| Crystal | Space group | Method | Result | experimental value |
|---|---|---|---|---|
| Co2BiO6 | P-31m | r²SCAN | cell parameter a 4.874 Å; length of lattice vector c 4.605 Å; ρ 7.411 g cm⁻³; mean distance to the closest neighbouring atom 1.888 Å | - |
| 21R-silicon carbide | R3m | GGA-PBEsol | cell parameter a 3.081 Å; length of lattice vector c 52.89 Å; ρ 3.216 g cm⁻³; mean distance to the closest neighbouring atom 1.886 Å; distance from silicon to the closest atom in its first coordination shell 1.885 Å; largest Si–ligand distance in the first coordination shell 1.894 Å | a = 3.08, c = 52.89 Å (21R); SiC (4-layer polytype, P63mc): density 3.2 g/cm³ (ceramic, sintered, mixed 4H/6H, powder with 1.69 wt% O) |